Computed values

[strained cells' levels (r2SCAN, without spin-orbit coupling)] Sn2SiS6 (C2/c): deformation potential E_def of the valence band = 1.2 eV
[strained cells' levels (r2SCAN, without spin-orbit coupling)] SbSe2 (C2/m): deformation potential E_def of the valence band = 2.3 eV
[strained cells' levels (r2SCAN, without spin-orbit coupling)] IrSbTe (P2_13), temperature: 600, bands: hse06, carriers: holes, doping: 19: deformation potential E_def of the valence band = 1.5 eV
[strained cells' levels (r2SCAN, without spin-orbit coupling)] chalcopyrite magnesium germanium phosphide: deformation potential E_def of the valence band = 2.2 eV